{"compound": "Mo₂LiH₃", "space_group": "P3̄m1", "method": "DFT (r2SCAN)", "density ρ [g/cm³]": 6.33, "decomposition energy (negative if stable) [meV per atom]": 121, "N(E_F) [per eV per atom]": 0.30}
{"compound": "PbCN₂", "space_group": "C2/m", "method": "DFT (r2SCAN)", "density ρ [g/cm³]": 6.05, "decomposition energy (negative if stable) [meV per atom]": 72, "atomization energy per atom [eV atom⁻¹]": 4.94, "lab value": "PbCN2 (Pnma): density 6.6 g/cm³ (293 K)"}
{"compound": "AuMgAgO₄", "space_group": "Imma", "method": "DFT (r2SCAN)", "density ρ [g/cm³]": 6.64, "atomization energy per atom [eV atom⁻¹]": 3.61}
{"compound": "Mg₂RaN₂", "space_group": "I4/mcm", "method": "DFT (r2SCAN)", "density ρ [g/cm³]": 5.17, "decomposition energy (negative if stable) [meV per atom]": 205, "atomization energy per atom [eV atom⁻¹]": 3.44}
{"compound": "Al₂GaV", "space_group": "I4/mmm", "method": "DFT (r2SCAN)", "density ρ [g/cm³]": 5.03, "decomposition energy (negative if stable) [meV per atom]": -8, "atomization energy per atom [eV atom⁻¹]": 3.98, "N(E_F) [per eV per atom]": 0.13}
{"compound": "ZrGe2", "space_group": "Cmcm", "method": "DFT (r2SCAN)", "density ρ [g/cm³]": 7.17, "decomposition energy (negative if stable) [meV per atom]": -43, "atomization energy per atom [eV atom⁻¹]": 5.11, "N(E_F) [per eV per atom]": 0.26}
{"compound": "ZrHCl₂", "space_group": "Cmcm", "method": "r2SCAN+rVV10", "density ρ [g/cm³]": 2.97, "decomposition energy (negative if stable) [meV per atom]": 241, "atomization energy per atom [eV atom⁻¹]": 4.07, "N(E_F) [per eV per atom]": 0.38}
{"compound": "PtNa₂Se₂", "space_group": "Cmc2₁", "method": "r2SCAN+rVV10", "density ρ [g/cm³]": 6.01, "decomposition energy (negative if stable) [meV per atom]": -27, "atomization energy per atom [eV atom⁻¹]": 3.70}
{"compound": "HAsO₂", "space_group": "P2₁", "method": "r2SCAN+D4", "density ρ [g/cm³]": 3.63, "decomposition energy (negative if stable) [meV per atom]": 12}
{"compound": "Nb₂NF₇", "space_group": "C2/m", "method": "r2SCAN+D4", "density ρ [g/cm³]": 3.59, "decomposition energy (negative if stable) [meV per atom]": 19}
{"compound": "VAgK₂Se₄", "space_group": "Fddd", "method": "r2SCAN+rVV10", "density ρ [g/cm³]": 4.10, "decomposition energy (negative if stable) [meV per atom]": -21, "atomization energy per atom [eV atom⁻¹]": 3.58}
{"compound": "Li2MgSi", "space_group": "Fm-3m", "method": "DFT (r2SCAN)", "density ρ [g/cm³]": 1.81, "decomposition energy (negative if stable) [meV per atom]": 94, "atomization energy per atom [eV atom⁻¹]": 2.57, "N(E_F) [per eV per atom]": 0.16}
{"compound": "Cu₃AsS₄", "space_group": "Pmn2₁", "method": "DFT (r2SCAN)", "density ρ [g/cm³]": 4.52, "decomposition energy (negative if stable) [meV per atom]": 24, "atomization energy per atom [eV atom⁻¹]": 3.58, "lab value": "density 4.45 g/cm³ (enargite, specific gravity)"}
{"compound": "Ti₄O₅", "space_group": "I4/m", "method": "r2SCAN+rVV10", "density ρ [g/cm³]": 5.04, "decomposition energy (negative if stable) [meV per atom]": 65, "atomization energy per atom [eV atom⁻¹]": 6.78, "N(E_F) [per eV per atom]": 0.38}
{"compound": "NiTbSi₃", "space_group": "Cmmm", "method": "DFT (r2SCAN)", "density ρ [g/cm³]": 6.16, "decomposition energy (negative if stable) [meV per atom]": -11, "N(E_F) [per eV per atom]": 0.24}
{"compound": "Al₃ZnCu₅", "space_group": "P6̄2m", "method": "DFT (r2SCAN)", "density ρ [g/cm³]": 6.71, "decomposition energy (negative if stable) [meV per atom]": 53, "atomization energy per atom [eV atom⁻¹]": 3.69, "N(E_F) [per eV per atom]": 0.25}
{"compound": "PbGe₂Br₆", "space_group": "P3̄1m", "method": "r2SCAN+rVV10", "density ρ [g/cm³]": 4.86, "atomization energy per atom [eV atom⁻¹]": 2.92}
{"compound": "BiPb₃Pt₃Cs", "space_group": "R3̄m", "method": "DFT (r2SCAN)", "density ρ [g/cm³]": 9.97, "decomposition energy (negative if stable) [meV per atom]": 100, "atomization energy per atom [eV atom⁻¹]": 3.82, "N(E_F) [per eV per atom]": 0.41}
{"compound": "TiOF₂", "space_group": "P6̄m2", "method": "DFT (r2SCAN)", "density ρ [g/cm³]": 2.79, "decomposition energy (negative if stable) [meV per atom]": 30, "atomization energy per atom [eV atom⁻¹]": 5.86, "lab value": "TiOF2 (cubic, Pm-3m): density 3.09 g/cm³ (X-ray diffraction)"}
{"compound": "NaReN2", "space_group": "P21/m", "method": "DFT (r2SCAN)", "density ρ [g/cm³]": 9.15, "decomposition energy (negative if stable) [meV per atom]": 233, "atomization energy per atom [eV atom⁻¹]": 4.81, "N(E_F) [per eV per atom]": 0.19}
{"compound": "La₃Ca₂Ge₃", "space_group": "P6₃/mcm", "method": "DFT (r2SCAN)", "density ρ [g/cm³]": 5.05, "N(E_F) [per eV per atom]": 0.15}
{"compound": "YLiCs₂F₆", "space_group": "Fm3̄m", "method": "DFT (r2SCAN)", "density ρ [g/cm³]": 4.64, "decomposition energy (negative if stable) [meV per atom]": 31, "atomization energy per atom [eV atom⁻¹]": 4.82}
{"compound": "AlOI", "space_group": "Pmmn", "method": "r2SCAN+rVV10", "density ρ [g/cm³]": 4.93, "decomposition energy (negative if stable) [meV per atom]": 201, "atomization energy per atom [eV atom⁻¹]": 4.68}
{"compound": "Nb₃O₂Cl₅", "space_group": "Pnnm", "method": "r2SCAN+rVV10", "density ρ [g/cm³]": 4.15, "decomposition energy (negative if stable) [meV per atom]": -16, "atomization energy per atom [eV atom⁻¹]": 5.27, "lab value": "density 4.14 g/cm³ (single crystal, 295 K, X-ray density, single-crystal X-ray diffraction)"}
{"compound": "LaIrGeO", "space_group": "P4/nmm", "method": "DFT (r2SCAN)", "density ρ [g/cm³]": 9.39, "decomposition energy (negative if stable) [meV per atom]": -48, "N(E_F) [per eV per atom]": 0.19}
{"compound": "MoNbCsO₆", "space_group": "Cc", "system": "spin polarization neglected", "method": "DFT (r2SCAN)", "density ρ [g/cm³]": 4.85, "atomization energy per atom [eV atom⁻¹]": 5.84}
{"compound": "NbO₅P", "space_group": "C2/c", "method": "DFT (r2SCAN)", "density ρ [g/cm³]": 3.79, "decomposition energy (negative if stable) [meV per atom]": 19, "atomization energy per atom [eV atom⁻¹]": 6.11}
{"compound": "MoTe₂O₇", "space_group": "Pmn2₁", "method": "r2SCAN+rVV10", "density ρ [g/cm³]": 4.98, "atomization energy per atom [eV atom⁻¹]": 4.57}
{"compound": "Pt₂NdO₄", "space_group": "I4₁/a", "method": "r2SCAN+rVV10", "density ρ [g/cm³]": 11.28, "decomposition energy (negative if stable) [meV per atom]": -31, "N(E_F) [per eV per atom]": 0.40}
{"compound": "K₂Se₃", "space_group": "Cmc2₁", "method": "DFT (r2SCAN)", "density ρ [g/cm³]": 3.38, "decomposition energy (negative if stable) [meV per atom]": -30, "atomization energy per atom [eV atom⁻¹]": 2.81, "lab value": "density 3.31 g/cm³ (directly measured, not X-ray density)"}
{"compound": "RhNi₂Nb", "space_group": "Pmmn", "method": "DFT (r2SCAN)", "density ρ [g/cm³]": 10.09, "decomposition energy (negative if stable) [meV per atom]": 4, "atomization energy per atom [eV atom⁻¹]": 5.67, "N(E_F) [per eV per atom]": 0.36}
{"compound": "wurtzite-stannite CdCu₂GeS₄", "space_group": "Pmn2₁", "method": "r2SCAN+rVV10", "density ρ [g/cm³]": 4.68, "decomposition energy (negative if stable) [meV per atom]": -4, "atomization energy per atom [eV atom⁻¹]": 3.76, "lab value": "density 4.6 g/cm³ (orthorhombic, from X-ray cell)"}